Computed values

Within HSE06, SnTi15Cu8O40 (P1, no. 1) is found to have a calculated E_gap of 3.50 eV.
Within r²SCAN+rVV10, Sr(C3HO4N4)2·4H2O (C2/c) is found to have a calculated E_gap of 2.23 eV.
Within HSE06, In2CuAsS2 (I-4m2, no. 119) is found to have a calculated E_gap of 0.70 eV.
Within r²SCAN0, AlYO3 (Pnma, no. 62) is found to have a calculated E_gap of 8.60 eV.
Within HSE06, In8Zn7BeP8S8 (P1, no. 1) is found to have a calculated E_gap of 1.72 eV.
Within r²SCAN, ScLaCaSi2 (P4/mbm, no. 127) is found to have a calculated E_gap of 0.00 eV.
Within HSE06, α-MnS (Fm-3m) is found to have a calculated E_gap of 2.82 eV.
Within HSE06, ReLa7Rb24Sb16O48 (Cm, no. 8) is found to have a calculated E_gap of 1.44 eV.
BiSrSe2F (P4/nmm, no. 129) was studied in HSE06+D3, where its calculated E_gap equals 0.91 eV.
TeSO4 (Cc, no. 9) was studied in HSE06, where its calculated E_gap equals 4.19 eV.
Ga24Ge5SiO48 (P2/m, no. 10) was studied in r²SCANh, where its calculated E_gap equals 4.11 eV.
Within r²SCANh, Cr2SiO4 (Fddd, no. 70) is found to have a calculated E_gap of 3.54 eV.
Within r²SCAN, PdLa5Se4 (I4/mmm, no. 139) is found to have a calculated E_gap of 0.00 eV.
Within HSE06, Tl2BeCl4 (P21/m) is found to have a calculated E_gap of 4.56 eV.
Within HSE06, Sn4Cu3CaO12 (Im-3, no. 204) is found to have a calculated E_gap of 3.24 eV.
Within HSE06, Mn5Sr5O13 (P4/m, no. 83) is found to have a calculated E_gap of 1.98 eV.
Within HSE06, Ca2SiS4 (Pnma) is found to have a calculated E_gap of 4.25 eV.
Within HSE06, anti-Ruddlesden-Popper Ca4Sb2O (I4/mmm, no. 139) is found to have a calculated E_gap of 1.54 eV.
CaAlO4B (Ccc2, no. 37) was studied in DD-RSH-CAM, where its calculated E_gap equals 9.22 eV.
olivine-type GdNaGeO4 was studied in HSE06, where its calculated E_gap equals 5.42 eV.
BaC4O4 (I4/mcm, no. 140) was studied in evGW0, where its calculated E_gap equals 5.94 eV.
Nd3NS3 (Pnma) was studied in HSE06 (remark: 4f levels left out), where its calculated E_gap equals 2.06 eV.
Within HSE06, Cs2GeCl6 (Fm-3m, no. 225) is found to have a calculated E_gap of 3.46 eV.
Within r²SCAN, Sc2TeO6 (P4_2/mnm, no. 136) is found to have a calculated E_gap of 3.09 eV.